DFT results

- YbBO3 (R-3c), neutral Yb vacancy, 40-atom cell: PBEsol (remark: 4f levels left out; 4f moments left out) calculated widest gap near the Fermi level 5.189 eV, calculated gap between filled and empty levels 0.000 eV
- Pb4SnSTe4 (No. 8), As on the Te site (site 4 of 4), 1 in 12: optB86b-vdW (remark: doubtful: it includes the strain energy of another functional's geometry) substitution energy 1.05 eV
- ZrAlNb2C3 (No. 8): rVV10 (remark: doubtful: it includes the strain energy of another functional's geometry) energy of mixing from Zr2Nb2C3 and Al2Nb2C3 in the C2/m structure 45.38 meV/atom
- orthorhombic perovskite ZnGeO3, Fe on the Zn site, 1 in 8: EV93 net spin moment of the cell 4.075 μB, largest spin moment on one atom 3.625 μB
- FePtNi, (100)-oriented film, about 8 Å thick (on the ordered crystal's own axes): optB86b-vdW density of states within about 0.2 eV of the Fermi level 1.013 states/eV per atom, spin polarisation near the Fermi level -63.68 %, largest spin moment on one atom 2.956 μB
- Ca3LaGe2 (No. 26): HSE06 density of states within about 0.4 eV of the Fermi level 0.574 states/eV per atom
- TaNbC2 (No. 187), Si on the C site (next to 3 Nb and 2 Ta), 1 in 16: PBEsol (remark: doubtful) density of states within about 0.4 eV of the Fermi level 0.383 states/eV per atom
- HfAs (No. 160), neutral C interstitial, 28-atom cell, Hf-rich: PBEsol defect formation energy 2.85 eV
- Sb6STe8 (No. 8): rVV10 lowest optical phonon at the zone centre (negative if imaginary) 30.29 cm⁻¹
- alpha-TeO2 (P41212), Ir substituting for Te, 25% Ir: r2SCAN lattice constant a 4.835 Å, lattice constant c 6.885 Å, mean distance from the doped site to its 4 nearest neighbours 1.993 Å, change in volume per atom -11.01 %
- Li3AgCu2P2S8 (No. 5): HSE06 mean distance from Ag to its 4 nearest neighbours 2.518 Å, mean distance from Li to its 4 nearest neighbours 2.486 Å
- HfTaGe(100) surface (No. 129), 9.5 Å film: rev-vdW-DF2 (remark: doubtful: it includes the strain energy of another functional's geometry) surface energy 2.51 J/m²